Calculated properties

Cu (Fm-3m), (223) surface, unreconstructed, vicinal to (111)
functional: r2SCAN+rVV10 on rescaled PBEsol geometries
remark: not checked against measurements
surface energy: 1.98 J/m2
measured: Cu (Fm-3m): mean surface energy 1.7 J/m² (solid-vapor)

clean Rh(111), Cl atom (in Cl2Si; bonded to Si; one of 2 alike) of reacted Si2Cl6 (split into 2 × Cl2Si (on Rh) and 2 × Cl (on Rh)), surface coverage 1.01 nm⁻²
functional: PBEsol ΔSCF on r2SCAN+rVV10 geometries
remark: not checked against measurements; other products may be lower
core-level Cl 2p3/2 binding-energy shift (relative to Cl bonded to Si in gaseous Si2Cl6, after adding the adsorbate-free surface's work function): -2.22 eV

amorphous Ga₂O₃ (a-Ga₂O₃), O atom (bonded to 3 Ga; to 4 Ga without the defect; 2.93 Å from the defect) at an O vacancy (charge +2; the missing O was bonded to 3 Ga; nearest metals Ga at 2.4 Å, Ga at 2.4 Å, Ga at 3.0 Å, Ga at 3.2 Å and Ga at 3.5 Å)
functional: HSE06 on r2SCAN geometries
remark: such values missed their lab check; a learned potential made the glass; includes a lasting rearrangement of the glass
quadrupole coupling C_Q of ¹⁷O: -3.74 MHz

elementary step Mo(OH)* → MoO* + H* on β-Mo₂N(001) (Mo/N termination)
functional: harmonic transition-state theory on optB88-vdW//rev-vdW-DF2
remark: the same calculation in rev-vdW-DF2 missed its lab check on barriers
log10 of the forward rate constant in s⁻¹ (200 °C): 0.4
log10 of the forward rate constant in s⁻¹ (300 °C): 2.3
log10 of the forward rate constant in s⁻¹ (400 °C): 3.6
log10 of the backward rate constant in s⁻¹ (300 °C, per site at unit coverages): -1.0

cristobalite-like germanium diselenide (#122), Sn replacing Ge (SnGe)
functional: r2SCAN+rVV10 with HSE06 band edges
remark: such peaks were too low in GaN
emission peak if radiative (hole capture at charge -2): 1.25 eV

gaseous Ti(C12H23P)2Cl4 (C12H23P has SMILES C1CCC(PC2CCCCC2)CC1), from the crystal with space group P21/c, 2 formula units per primitive cell
functional: r2SCAN on an unrelaxed geometry taken from a crystal
energy of the S = 1 state relative to the S = 0 state: 217 kJ/mol

a-InGaZnO₄ at a low density of 4.75 g/cm³, In atom (neighbours O at 2.13, 2.14, 2.14, 2.23 and 2.29 Å; H at 1.90 Å; nearest metal Zn at 2.99 Å; 1.9 Å from the defect) at interstitial H (charge -1; as H on metal; nearest metals In at 1.9 Å, In at 1.9 Å, Ga at 3.2 Å, Ga at 3.2 Å and Zn at 3.3 Å)
functional: r2SCAN
remark: such values missed their lab check, which had only other elements; a learned potential made the glass; usually not the lowest form at this charge; includes a lasting rearrangement of the glass; the sign means little, as η is near 1
quadrupole coupling C_Q of ¹¹⁵In: 75 MHz
field-gradient asymmetry η: 0.89

wet-etch step in which aqueous HF₂⁻ breaks the Ge-H bond of SiGe (modeled as the cluster Ge(SiH₃)F₂-H), 3 additional explicit water molecules, 1 M etchant, associative mechanism
functional: PBE0-D3(BJ)/SMD//B3LYP-D4
remark: this method missed its lab check; the change with temperature is unreliable; ωB97M-V's barriers for Ge and SiGe are far above those from measured etch rates
log10 of the Eyring rate per bond in s⁻¹ (80 °C, 1 mol/L of etchant): -3.8